Relaxed structures from a DFT study of interstitial H near the interface of Al2O3 on In-terminated InAs(001)

They can include metastable forms and reference structures, such as a clean host or a free molecule. Learned potentials proposed many of the starting structures, and made any amorphous part.

A periodic cell (Al62As40H3In48O104, charge -1), relaxed in r2SCAN:
257
Lattice="12.2171 0 0 0 12.2171 0 -0.1269 -0.2775 28.9809" pbc="T T T"
In 3.235 5.444 0.016
O 10.105 10.072 0.089
In 2.778 0.288 0.308
In 6.213 8.786 0.364
In 11.947 9.045 0.417
In 6.154 2.948 0.48
In 8.897 6.169 0.514
In 9.139 11.921 0.591
As 1.339 4.172 1.429
As 4.404 7.345 1.592
As 1.479 10.615 1.687
As 10.698 1.351 1.897
As 4.408 1.588 1.92
As 7.313 10.625 1.909
As 7.506 4.555 2.049
As 10.612 7.435 2.01
In 0.037 5.813 3.188
In 2.961 8.989 3.158
In 9.124 2.965 3.346
In 9.002 9.068 3.297
In 2.808 3.064 3.355
In 5.883 6.046 3.414
In 0.016 12.049 3.383
In 5.87 12.173 3.422
As 1.466 7.455 4.76
As 4.407 10.504 4.842
As 10.58 10.56 4.845
As 1.44 1.423 4.922
As 7.541 1.426 4.857
As 10.681 4.446 4.865
As 4.384 4.498 4.933
As 7.49 7.561 4.877
In 9.066 5.989 6.314
In 12.113 8.969 6.307
In 5.988 2.945 6.377
In 12.101 2.907 6.447
In 5.994 9.07 6.416
In 2.948 12.066 6.397
In 9.051 12.088 6.387
In 2.918 6.043 6.466
As 4.486 1.383 7.917
As 7.538 4.479 7.885
As 10.579 7.479 7.897
As 1.392 10.531 7.878
As 10.546 1.4 7.951
As 1.395 4.461 7.966
As 4.509 7.532 7.971
As 7.517 10.591 7.96
In 2.94 2.905 9.441
In 9.051 9.007 9.434
In 2.983 9.099 9.436
In 12.09 12.06 9.419
In 9.02 2.954 9.458
In 12.045 5.945 9.492
In 6.029 5.962 9.483
In 5.999 12.123 9.513
As 1.456 7.505 10.867
As 1.385 1.382 10.969
As 7.51 1.471 11.037
As 4.496 4.381 10.977
As 7.558 7.484 11.019
As 10.585 10.54 10.95
As 4.442 10.627 11.044
As 10.53 4.41 11.076
In 2.932 5.955 12.394
In 0.019 9.062 12.401
In 5.99 9.024 12.503
In 9.062 12.093 12.455
In 2.893 -0.052 12.595
In 12.068 2.829 12.569
In 9.075 6.004 12.641
In 5.959 2.921 12.655
As 4.352 7.512 13.919
As 10.829 7.515 13.918
As 1.445 4.412 13.979
As 7.472 10.658 13.95
As 1.327 10.641 14.07
As 10.597 1.238 14.156
As 4.412 1.39 14.24
As 7.401 4.553 14.203
In 9.217 9.175 15.182
In 8.709 2.591 15.339
In 0.035 5.953 15.53
In 2.906 9.146 15.535
In 3.153 3.276 15.603
In 5.67 6.016 15.679
H 8.227 7.72 15.658
In 5.84 11.867 15.73
In 11.911 11.825 15.885
O 7.157 1.323 16.026
O 4.723 10.071 16.148
O 11 9.945 16.292
O 3.979 5.003 16.559
O 10.888 5.097 16.704
O 1.377 6.68 17.044
O 6.379 7.528 16.976
O 3.783 7.678 17.138
O 1.308 0.053 17.221
Al 5.157 8.756 17.257
O 8.293 9.792 17.257
O 2.335 2.614 17.408
O 9.009 2.68 17.368
O 1.744 9.581 17.469
O 11.451 1.49 17.647
O 9.778 7.718 17.572
Al 7.973 8.047 17.57
Al 9.799 5.929 17.697
Al 3.029 6.095 17.666
Al 7.202 1.312 17.788
O 8.148 5.314 17.762
Al 10.777 9.176 17.865
O 5.962 0.06 17.983
Al 0.927 1.614 17.99
Al 1.341 8.047 18.174
O 8.641 0.436 18.391
Al 1.893 11.089 18.372
Al 8.226 3.753 18.518
Al 8.675 10.929 18.52
Al 9.984 1.697 18.615
O 5.755 9.623 18.628
O 6.719 2.785 18.687
O 10.431 10.644 18.802
O 2.586 4.85 19.017
O 12.025 8.476 18.968
O 3.441 11.372 18.975
Al 2.842 3.105 19.059
Al 5.119 11.202 19.078
O 2.473 7.343 19.321
O 7.643 7.668 19.324
O 5.514 5.111 19.399
O 9.993 5.866 19.438
O 1.5 2.088 19.662
O 9.16 2.943 19.806
O 0.812 11.47 19.842
Al 6.392 6.481 19.859
Al 5.789 3.525 20.018
O 8.055 10.217 19.956
O 4.221 2.618 20.086
Al 11.234 11.475 20.135
O 10.659 0.907 20.216
O 11.544 3.446 20.177
Al 6.598 9.141 20.221
O 5.293 7.798 20.294
O 0.233 6.221 20.353
Al 11.134 5.064 20.483
Al 1.91 5.645 20.483
Al 3.595 7.872 20.595
Al 11.684 7.856 20.643
Al 9.046 6.67 20.748
O 5.585 10.722 20.852
O 9.932 8.183 20.951
Al 10.109 2.337 21.235
Al 0.603 2.747 21.165
O 7.473 6.06 21.213
O 3.032 9.372 21.312
Al 1.643 -0.141 21.353
Al 8.952 9.749 21.433
O 6.721 3.573 21.535
O 3.094 6.457 21.52
O 10.635 10.538 21.524
O 3.392 0.03 21.583
O 5.979 1.072 21.62
Al 4.258 1.612 21.629
O 1.593 4.202 21.616
O 10.149 5.599 21.838
O 7.408 8.79 21.916
Al 4.132 10.609 22.041
O 1.058 1.293 22.12
O 0.369 8.254 22.059
Al 6.608 11.738 22.301
O 8.861 1.723 22.365
O 0.874 10.889 22.413
O 8.302 11.182 22.352
O 11.355 2.734 22.508
Al 7.125 2.171 22.561
Al 1.75 9.342 22.623
Al 7.093 5.142 22.681
O 3.909 2.663 22.935
O 5.29 5.128 22.992
Al 4.04 6.358 22.98
O 4.91 7.839 23.03
Al 11.473 10.745 23.091
O 5.358 11.032 23.3
Al 9.03 0.216 23.448
O 8.54 4.407 23.446
Al 1.413 4.567 23.384
Al 6.601 8.139 23.368
O 10.919 0.189 23.522
O 0.057 5.637 23.506
Al 0.034 1.55 23.596
Al 10.335 5.234 23.608
O 3.019 10.49 23.605
O 7.209 0.639 23.76
Al 0.057 7.49 23.841
Al 4.841 3.7 23.931
O 7.276 6.593 23.936
O 2.791 5.552 24.04
O 1.873 8.259 23.978
O 6.474 2.931 24.16
O 11.53 9.375 24.198
O 1.065 3.093 24.289
O 10.4 6.885 24.322
Al 4.17 11.527 24.513
O 6.788 9.021 24.927
H 4.518 9.139 24.874
Al 8.341 3.633 25.033
O 8.954 11.384 24.951
O 4.632 0.926 25.062
O 0.813 0.794 25.197
O 10.12 4.129 25.213
Al 2.819 9.216 25.22
Al 6.527 1.325 25.318
O 4.505 4.529 25.539
Al 7.52 10.468 25.543
Al 7.424 6.465 25.727
O 0.269 7.474 25.723
Al 3.281 5.864 25.752
O 8.228 2.024 25.864
Al 1.36 2.392 25.882
Al 11.99 9.281 25.935
O 3.712 10.823 26.038
O 7.349 4.681 26.101
Al 10.51 6.974 26.073
O 3.443 7.61 26.095
Al 5.159 8.3 26.111
O 1.4 10.022 26.103
O 6.451 11.744 26.17
O 11.419 10.959 26.4
Al 0.789 11.708 26.424
O 5.923 6.807 26.532
O 8.803 7.195 26.52
Al 9.749 11.26 26.53
Al 4.227 1.532 26.699
O 2.795 2.394 26.788
O 5.771 2.402 26.76
Al 10.91 4.005 26.774
Al 5.735 4.228 26.766
O 0.131 3.008 26.954
O 2.156 5.45 27.046
O 8.48 10.058 26.969
O 11.356 5.68 27.073
O 10.787 8.485 27.07
Al 5.071 11.091 27.107
Al 0.732 6.533 27.192
O 5.433 9.428 27.541
Al 8.744 1.831 27.576
O 9.628 0.308 27.692
Al 9.107 8.649 27.817
O 10.018 2.993 27.915
O 4.352 0.234 27.956
O 1.022 0.347 27.983
H 8.944 5.074 28.024
O 5.024 4.35 28.391
O 0.961 7.46 28.602
O 7.598 1.51 28.841
In 11.876 1.987 28.76
O 7.972 7.805 28.936

A periodic cell (Al62As40H3In48O104, charge -1), relaxed in r2SCAN:
257
Lattice="12.2171 0 0 0 12.2171 0 -0.1269 -0.2775 28.9809" pbc="T T T"
In 3.267 5.402 0.011
O 10.096 9.99 0.043
In 2.686 0.13 0.294
In 6.215 8.743 0.373
In 11.913 8.993 0.445
In 8.917 6.129 0.543
In 6.143 2.959 0.599
In 9.191 11.832 0.628
As 1.37 4.165 1.452
As 4.423 7.297 1.616
As 4.385 1.458 1.841
As 1.435 10.542 1.755
As 10.72 1.308 1.911
As 7.341 10.564 1.927
As 7.539 4.552 2.106
As 10.62 7.39 2.06
In 0.065 5.781 3.229
In 2.986 8.943 3.182
In 2.854 2.987 3.322
In 9.019 9.031 3.346
In 9.154 2.914 3.361
In 0.021 12.03 3.434
In 5.887 12.127 3.411
In 5.903 6.041 3.457
As 1.495 7.421 4.789
As 1.48 1.399 4.935
As 7.551 1.389 4.855
As 4.409 4.439 4.919
As 10.705 4.404 4.884
As 7.514 7.536 4.924
As 4.434 10.471 4.853
As 10.6 10.526 4.882
In 9.102 5.957 6.337
In 12.146 8.941 6.336
In 6.02 2.917 6.386
In 6.021 9.057 6.446
In 2.988 12.043 6.409
In 9.072 12.069 6.401
In 12.144 2.88 6.462
In 2.957 5.993 6.468
As 4.528 1.357 7.931
As 7.571 4.448 7.896
As 10.612 7.452 7.915
As 1.431 10.513 7.888
As 10.582 1.376 7.958
As 1.437 4.429 7.98
As 4.54 7.497 7.974
As 7.552 10.576 7.98
In 9.094 8.997 9.45
In 3.028 9.083 9.437
In 12.133 12.044 9.43
In 2.994 2.887 9.456
In 9.067 2.938 9.468
In 6.071 5.944 9.492
In 12.084 5.915 9.499
In 6.052 12.117 9.534
As 1.504 7.478 10.85
As 1.431 1.37 10.976
As 4.55 4.363 10.992
As 7.602 7.469 11.021
As 10.63 10.533 10.965
As 4.494 10.611 11.042
As 7.569 1.462 11.057
As 10.576 4.388 11.091
In 2.982 5.949 12.392
In 0.054 9.014 12.38
In 9.133 -0.115 12.489
In 6.04 9.013 12.508
In 2.979 -0.035 12.586
In 12.131 2.822 12.588
In 9.125 5.999 12.644
In 6.034 2.923 12.676
As 4.374 7.529 13.907
As 10.873 7.505 13.927
As 7.524 10.656 13.939
As 1.471 4.447 13.988
As 1.428 10.585 14.008
As 10.689 1.234 14.197
As 4.467 1.415 14.244
As 7.472 4.563 14.222
In 9.257 9.171 15.179
In 8.827 2.633 15.374
In 3.202 3.325 15.578
In 0.073 5.975 15.579
In 5.694 6.037 15.645
H 8.271 7.725 15.645
In 2.936 9.155 15.587
In 5.92 11.894 15.709
In 12.043 11.708 15.78
O 7.266 1.34 15.965
O 4.782 10.084 16.085
O 11.049 9.921 16.278
O 4.011 5.049 16.564
O 10.925 5.106 16.745
O 6.426 7.541 16.937
O 1.416 6.738 17.068
O 3.813 7.73 17.113
Al 5.212 8.778 17.211
O 1.213 0.085 17.27
O 8.37 9.802 17.264
O 2.404 2.642 17.377
O 8.96 2.668 17.427
O 1.776 9.641 17.544
O 9.811 7.724 17.571
Al 8.014 8.056 17.572
Al 7.333 1.363 17.738
Al 3.075 6.156 17.692
O 11.494 1.807 17.808
Al 9.874 5.952 17.773
O 6.072 0.094 17.882
O 8.226 5.347 17.88
Al 10.782 9.206 17.867
Al 0.961 1.695 17.988
Al 1.374 8.093 18.229
O 8.713 0.457 18.436
Al 8.705 10.949 18.54
Al 1.892 11.162 18.453
Al 8.241 3.775 18.592
O 5.767 9.676 18.564
Al 10.021 1.762 18.73
O 6.779 2.747 18.747
O 10.467 10.673 18.819
O 3.485 11.561 18.857
Al 2.968 3.165 18.996
O 2.667 4.9 19.034
O 12.017 8.469 18.957
Al 5.154 11.288 18.965
O 2.536 7.357 19.341
O 7.649 7.688 19.299
O 5.591 5.056 19.362
O 10.149 5.959 19.509
O 1.622 2.178 19.639
Al 6.423 6.466 19.795
O 9.264 3.073 19.867
O 8.049 10.211 19.949
O 0.792 11.596 19.904
Al 5.832 3.495 20.049
O 4.262 2.618 20.081
O 5.283 7.759 20.128
Al 6.561 9.147 20.163
Al 11.207 11.534 20.185
O 10.635 0.964 20.324
O 0.314 6.222 20.409
Al 2.049 5.786 20.503
O 11.603 3.427 20.564
Al 11.21 5.081 20.602
Al 11.605 7.819 20.585
Al 3.631 8.103 20.639
O 5.591 10.856 20.7
Al 9.065 6.628 20.812
O 9.863 8.182 20.974
O 2.624 9.581 20.989
Al 0.913 2.854 21.106
O 7.469 6.05 21.198
Al 10.124 2.42 21.39
Al 8.912 9.738 21.434
Al 1.547 -0.053 21.466
O 10.572 10.57 21.539
O 3.305 0.064 21.618
O 5.952 1.103 21.636
Al 4.24 1.605 21.627
O 6.712 3.581 21.585
O 1.792 4.298 21.648
O 3.166 6.669 21.603
Al 4.069 10.506 21.843
O 10.116 5.547 21.887
O 7.294 8.786 21.909
H 4.581 8.928 21.867
O 0.167 8.317 22.02
O 0.856 1.438 22.15
Al 6.564 11.723 22.187
O 8.777 1.677 22.33
O 8.245 11.147 22.368
Al 1.57 9.376 22.455
O 0.773 10.989 22.509
Al 7.082 2.167 22.614
Al 7.099 5.133 22.682
O 3.854 2.678 22.911
O 10.972 3.003 22.986
O 5.286 5.179 22.997
Al 4.048 6.444 23.088
Al 11.365 10.793 23.127
O 5.329 10.962 23.126
Al 8.96 0.211 23.44
Al 1.535 4.638 23.438
O 0.126 5.627 23.441
Al 6.595 8.151 23.414
O 10.828 0.254 23.525
O 8.464 4.315 23.514
O 2.967 10.353 23.5
Al 10.43 4.959 23.603
Al 12.068 1.721 23.677
O 7.156 0.592 23.785
Al -0.014 7.45 23.8
O 4.885 7.802 23.795
O 1.746 8.24 23.78
Al 4.792 3.719 23.901
O 7.305 6.598 23.924
O 2.875 5.613 24.137
O 6.351 2.848 24.199
O 11.414 9.415 24.217
O 1.104 3.171 24.318
O 10.45 6.734 24.313
Al 4.178 11.336 24.331
O 6.698 9.083 24.95
O 4.43 0.673 25.036
Al 2.59 9.168 25.036
O 8.945 11.378 24.967
Al 8.318 3.617 25.123
O 0.606 0.927 25.264
Al 6.487 1.256 25.334
O 10.041 4.16 25.369
Al 7.512 10.491 25.544
O 4.464 4.39 25.552
O 4.206 10.139 25.634
Al 7.245 6.365 25.716
O 0.375 7.572 25.684
Al 3.594 6.006 25.82
Al 5.099 8.393 25.829
O 8.168 2.008 25.924
Al 1.328 2.475 25.915
O 3.37 7.812 25.917
Al 11.949 9.279 25.913
Al 10.383 6.883 26.04
O 1.41 10.19 25.971
O 7.226 4.606 26.168
O 6.432 11.728 26.204
O 5.594 6.728 26.277
Al 0.664 11.791 26.42
O 8.653 7.11 26.477
O 11.379 10.911 26.493
Al 4.083 1.319 26.635
Al 9.707 11.219 26.561
O 5.636 2.165 26.74
O 2.742 2.297 26.837
Al 5.646 3.955 26.757
Al 10.905 4.051 26.881
O 0.18 3.137 27.048
O 11.424 5.73 27.039
O 10.685 8.415 26.955
O 8.435 10.017 26.966
Al 5.084 10.885 27.009
O 2.349 5.624 27.074
Al 0.812 6.608 27.117
O 5.511 9.283 27.532
Al 8.729 1.81 27.625
O 4.027 -0.139 27.711
O 9.541 0.251 27.73
Al 9.056 8.583 27.768
O 0.93 0.337 28.02
O 10.055 2.928 27.965
H 9.127 5.082 28.044
O 5.026 4.235 28.392
O 0.964 7.564 28.529
In 11.925 2.027 28.816
O 7.567 1.581 28.88
O 7.961 7.723 28.919

A periodic cell (Al62As40H3In48O104, charge -1), relaxed in r2SCAN:
257
Lattice="12.2171 0 0 0 12.2171 0 -0.1269 -0.2775 28.9809" pbc="T T T"
In 3.238 5.352 0.072
In 2.682 0.168 0.327
In 9.133 6.15 0.617
In 12.006 9.001 0.636
In 9.181 11.72 0.618
In 6.13 2.97 0.652
As 1.336 4.099 1.465
As 4.495 7.25 1.548
As 7.265 10.345 1.711
As 1.515 10.577 1.824
As 10.689 1.259 1.87
As 4.417 1.427 1.878
As 7.629 4.562 2.063
As 10.682 7.431 2.229
In 3.104 8.931 3.16
In 2.856 2.942 3.335
In 0.121 5.739 3.279
In 8.933 9.073 3.336
In 6.025 12.008 3.287
In 9.172 2.878 3.352
In 5.956 6.009 3.418
In 0.006 12.04 3.445
As 7.564 1.341 4.815
As 1.573 7.413 4.765
As 4.512 10.47 4.83
As 4.438 4.419 4.883
As 10.719 4.362 4.887
As 7.519 7.506 4.928
As 10.594 10.505 4.866
As 1.481 1.374 4.952
In 6.028 2.869 6.346
In 9.111 5.923 6.325
In 12.167 8.915 6.293
In 6.03 9.024 6.448
In 3.014 12.001 6.381
In 9.084 12.051 6.39
In 12.148 2.852 6.479
In 3 5.969 6.454
As 4.532 1.328 7.909
As 7.566 4.408 7.872
As 10.629 7.427 7.884
As 1.44 10.483 7.862
As 10.581 1.347 7.963
As 1.458 4.411 7.96
As 4.551 7.472 7.981
As 7.562 10.552 7.967
In 2.995 2.856 9.437
In 9.098 8.961 9.423
In 3.019 9.052 9.427
In 12.133 12.002 9.415
In 9.054 2.906 9.46
In 6.073 5.901 9.481
In 12.09 5.885 9.473
In 6.049 12.083 9.515
As 1.5 7.442 10.838
As 10.627 10.487 10.95
As 1.42 1.345 10.954
As 7.555 1.427 11.046
As 4.533 4.338 10.983
As 7.597 7.441 11.001
As 4.488 10.58 11.027
As 10.567 4.367 11.064
In 2.969 5.923 12.396
In 0.033 8.952 12.368
In 6.023 8.972 12.496
In 9.104 12.044 12.462
In 2.958 -0.069 12.559
In 12.114 2.799 12.562
In 9.11 5.966 12.623
In 6.012 2.891 12.656
As 4.376 7.486 13.917
As 10.833 7.473 13.936
As 7.495 10.615 13.94
As 1.414 4.448 13.981
As 1.423 10.522 13.97
As 10.661 1.192 14.152
As 4.432 1.393 14.214
As 7.457 4.529 14.201
In 9.227 9.148 15.201
In 8.78 2.562 15.327
In 3.176 3.322 15.526
In 0.025 5.966 15.614
In 2.913 9.104 15.582
In 5.726 6.017 15.668
H 8.304 7.673 15.711
In 12.005 11.64 15.696
In 5.859 11.868 15.693
O 7.215 1.298 15.929
O 4.735 10.069 16.095
O 11.024 9.879 16.293
O 3.99 5.046 16.514
O 11.005 5.127 16.931
O 6.401 7.561 16.932
O 1.402 6.787 17.036
O 1.169 0.079 17.161
O 3.789 7.733 17.155
Al 5.187 8.786 17.243
O 2.328 2.642 17.302
O 8.334 9.788 17.27
O 8.874 2.652 17.382
O 1.731 9.639 17.505
Al 3.046 6.144 17.631
Al 7.992 8.039 17.591
Al 7.249 1.374 17.705
O 11.396 1.762 17.74
O 9.802 7.724 17.662
O 8.192 5.356 17.784
Al 9.841 5.955 17.847
O 5.962 0.14 17.858
Al 0.869 1.682 17.856
Al 10.771 9.203 17.903
Al 1.359 8.108 18.24
O 8.615 0.445 18.419
Al 1.837 11.18 18.368
Al 8.161 3.79 18.526
Al 8.652 10.937 18.547
O 5.769 9.728 18.56
Al 9.93 1.741 18.684
O 6.663 2.8 18.657
O 10.413 10.676 18.82
O 3.415 11.545 18.843
Al 2.843 3.165 18.943
O 2.561 4.903 18.922
O 12.022 8.521 19.025
Al 5.089 11.311 18.952
O 5.558 5.16 19.302
O 7.597 7.733 19.317
O 2.458 7.352 19.389
O 1.499 2.123 19.514
O 9.948 5.879 19.604
O 9.123 3.025 19.817
Al 6.394 6.529 19.846
O 0.746 11.594 19.815
Al 5.728 3.575 19.959
O 8.027 10.218 19.987
O 4.144 2.737 20.076
O 5.242 7.836 20.134
Al 6.531 9.186 20.167
Al 11.167 11.529 20.172
O 10.584 0.96 20.288
Al 1.924 5.743 20.413
O 0.188 6.238 20.4
O 11.431 3.418 20.485
Al 11.116 5.082 20.612
Al 3.598 7.925 20.736
Al 11.663 7.901 20.687
O 5.523 10.91 20.707
Al 0.731 2.784 20.936
Al 9.065 6.621 20.979
O 9.903 8.16 21.107
O 2.907 9.549 21.088
Al 10.011 2.416 21.333
O 7.439 6.082 21.254
Al 1.504 0.007 21.353
O 1.655 4.184 21.403
O 3.24 0.302 21.493
O 6.529 3.639 21.515
Al 8.854 9.757 21.492
O 10.531 10.563 21.545
O 3.013 6.452 21.602
Al 4.125 1.866 21.708
O 5.789 1.225 21.802
Al 4.021 10.835 21.791
O 10.112 5.481 22.023
O 7.268 8.768 21.962
O 0.758 1.446 22.063
O 0.411 8.287 22.071
H 4.452 8.124 22.229
O 8.704 1.666 22.27
O 0.741 10.989 22.326
Al 6.527 11.873 22.301
O 8.185 11.18 22.399
Al 1.752 9.489 22.543
Al 7.044 2.371 22.71
Al 6.975 5.127 22.681
O 3.494 3.056 22.917
O 10.956 3.045 22.972
O 5.23 5.333 22.994
Al 4 6.694 23.096
Al 11.4 10.832 23.09
O 5.307 10.942 23.123
Al 1.819 4.37 23.216
O 2.906 10.676 23.3
Al 8.933 0.255 23.431
O 0.431 5.539 23.355
O 10.817 0.283 23.486
O 7.995 3.907 23.491
Al 6.631 8.112 23.513
Al 12.054 1.723 23.633
Al 10.893 4.946 23.581
Al 0.329 7.379 23.745
O 7.149 0.673 23.813
O 2.101 8.252 23.805
Al 4.626 3.953 23.949
O 7.41 6.539 23.989
O 2.929 5.524 24.116
O 5.897 2.749 24.194
O 5.019 7.649 24.233
O 11.629 9.495 24.198
O 1.047 3.123 24.252
O 10.854 6.77 24.276
Al 4.122 11.227 24.356
O 6.786 9.133 24.961
O 8.945 11.451 24.981
O 4.348 0.572 25.069
O 0.607 0.903 25.243
Al 8.356 3.647 25.161
O 10.039 4.313 25.248
Al 6.339 1.293 25.296
Al 2.447 8.829 25.485
O 4.091 9.996 25.622
Al 7.53 10.541 25.589
O 4.549 4.606 25.669
Al 3.325 5.863 25.84
Al 7.357 6.381 25.803
O 0.817 7.735 25.768
O 8.093 2.051 25.901
Al 1.273 2.475 25.866
Al 10.451 6.878 25.944
Al 5.18 8.354 25.922
Al 12.009 9.355 25.909
O 1.457 10.209 26.123
O 7.26 4.614 26.215
O 3.494 7.596 26.227
O 6.378 11.734 26.19
O 8.808 7.106 26.426
O 11.397 10.967 26.467
Al 9.735 11.283 26.549
Al 0.694 11.826 26.454
Al 4.006 1.334 26.617
O 2.729 2.408 26.727
O 5.559 2.167 26.753
Al 5.672 3.947 26.813
Al 10.874 4.097 26.827
O 6.052 7.012 26.782
O 10.832 8.384 26.834
O 11.504 5.756 26.896
O 0.102 3.117 26.985
O 8.527 10.018 26.958
Al 4.989 10.914 26.959
O 2.192 5.478 27.133
Al 0.813 6.626 27.218
O 5.478 9.386 27.541
Al 8.658 1.809 27.6
O 3.922 -0.124 27.677
O 9.518 0.274 27.748
Al 9.235 8.596 27.728
O 9.978 2.957 27.847
O 0.94 0.404 28.031
H 9.444 5.175 28.098
O 5.029 4.233 28.438
O 0.957 7.484 28.675
In 11.843 2.028 28.776
In 6.14 7.937 28.832
O 7.513 1.608 28.857
O 8.189 7.716 28.905
O 10.143 9.702 28.948
